Calculated properties

* one additional Ni atom in an H-free amorphous SiOC network with 9% C, EF halfway between the valence and conduction band edges: PBEsol on r²SCAN geometries (remark: not checked against measurements; the glass is a bond-switching model) thermodynamically stable charge state 0.00 e
* Sb-for-Ni substitution in amorphous Ni60Nb40, mean across local environments, one per site: r²SCAN (remark: a learned potential made the glass) atoms-in-molecules (AIM) charge on Sb -0.53 e, Bader volume of Sb 20.1 Å^3, magnetic moment per Sb atom 0 μB, shortest interatomic distance from Sb 2.47 Å